| Compound | Symmetry | Functional | net magnetic moment μ [Bohr magnetons per atom] |
|---|---|---|---|
| orthorhombic sodium aluminum tetrafluoride | Pnc2, orthorhombic | r²SCAN | 0.00 |
| orthorhombic thallium(I) metavanadate | Pbcm, orthorhombic | HSE06+D3 | 0.00 |